erbium titanate pyrochlore was studied in DD-r2SCANH (remark: 4f levels left out), where its energy by which the lowest direct gap exceeds the band gap with the DD-r2SCANH functional equals 0.00 eV.

Within DD-r2SCANH with spin-orbit coupling, Zn3BeSe4 (P-43m) is found to have an energy by which the lowest direct gap exceeds the band gap with the DD-r2SCANH functional of 0.00 eV.

InVO4 (Cmcm) was studied in DD-r2SCANH with spin-orbit coupling, where its energy by which the lowest direct gap exceeds the band gap with the DD-r2SCANH functional equals 0.00 eV.

Within DD-r2SCANH with spin-orbit coupling, stannite silver zinc tin sulfide is found to have an energy by which the lowest direct gap exceeds the band gap with the DD-r2SCANH functional of 0.00 eV.

Within DD-r2SCANH with spin-orbit coupling, LiSrGaN2 (C2/m) is found to have an energy by which the lowest direct gap exceeds the band gap with the DD-r2SCANH functional of 0.00 eV.

Within DD-r2SCANH with spin-orbit coupling, Ga4Al2O9 (C2/m) is found to have an energy by which the lowest direct gap exceeds the band gap with the DD-r2SCANH functional of 0.03 eV.

Ca4ZnO5 (R-3m) was studied in DD-r2SCANH with spin-orbit coupling, where its energy by which the lowest direct gap exceeds the band gap with the DD-r2SCANH functional equals 0.07 eV.

Within DD-r2SCANH, ErTaO4 (C2/c) (remark: 4f levels left out) is found to have an energy by which the lowest direct gap exceeds the band gap with the DD-r2SCANH functional of 0.15 eV.

thortveitite-type calcium pyroarsenate (C2/m) was studied in DD-r2SCANH with spin-orbit coupling, where its energy by which the lowest direct gap exceeds the band gap with the DD-r2SCANH functional equals 0.00 eV.

Within DD-r2SCANH with spin-orbit coupling, CaGe3O4 (P-62c) is found to have an energy by which the lowest direct gap exceeds the band gap with the DD-r2SCANH functional of 0.00 eV.

Within DD-r2SCANH with spin-orbit coupling, CaSb4O8 (P-1) is found to have an energy by which the lowest direct gap exceeds the band gap with the DD-r2SCANH functional of 0.26 eV.

Within DD-r2SCANH with spin-orbit coupling, Cu2HgSiSeS3 (Cm) is found to have an energy by which the lowest direct gap exceeds the band gap with the DD-r2SCANH functional of 0.00 eV.

Within DD-r2SCANH with spin-orbit coupling, Ta2P4O15 (P2_1) is found to have an energy by which the lowest direct gap exceeds the band gap with the DD-r2SCANH functional of 0.02 eV.

tetragonal barium yttrium tantalate was studied in DD-r2SCANH with spin-orbit coupling, where its energy by which the lowest direct gap exceeds the band gap with the DD-r2SCANH functional equals 0.00 eV.

Within DD-r2SCANH with spin-orbit coupling, ZnInAlO4 (Cmcm) is found to have an energy by which the lowest direct gap exceeds the band gap with the DD-r2SCANH functional of 0.18 eV.

Rb4SBr2 (I41/amd) was studied in DD-r2SCANH with spin-orbit coupling, where its energy by which the lowest direct gap exceeds the band gap with the DD-r2SCANH functional equals 0.00 eV.

Within DD-r2SCANH with spin-orbit coupling, RbNa2P (Pmmn) is found to have an energy by which the lowest direct gap exceeds the band gap with the DD-r2SCANH functional of 0.03 eV.

Within DD-r2SCANH with spin-orbit coupling, BiSb3Se6 (P2_1/m) is found to have an energy by which the lowest direct gap exceeds the band gap with the DD-r2SCANH functional of 0.04 eV.

CaBi2O6 (P-31m) was studied in DD-r2SCANH with spin-orbit coupling, where its energy by which the lowest direct gap exceeds the band gap with the DD-r2SCANH functional equals 0.26 eV.

BGGSe (BaGa2GeSe6) (P1) was studied in DD-r2SCANH with spin-orbit coupling, where its energy by which the lowest direct gap exceeds the band gap with the DD-r2SCANH functional equals 0.18 eV.

Within DD-r2SCANH, carbon dioxide (CO2) (P4_2/mnm) is found to have an energy by which the lowest direct gap exceeds the band gap with the DD-r2SCANH functional of 0.57 eV.

Within DD-r2SCANH with spin-orbit coupling, LaIn3S6 (P21/m) is found to have an energy by which the lowest direct gap exceeds the band gap with the DD-r2SCANH functional of 0.04 eV.

Y3AlSe6 (Cmc2_1) was studied in DD-r2SCANH with spin-orbit coupling, where its energy by which the lowest direct gap exceeds the band gap with the DD-r2SCANH functional equals 0.02 eV.

BiScO4 (Cmmm) was studied in DD-r2SCANH with spin-orbit coupling, where its energy by which the lowest direct gap exceeds the band gap with the DD-r2SCANH functional equals 0.00 eV.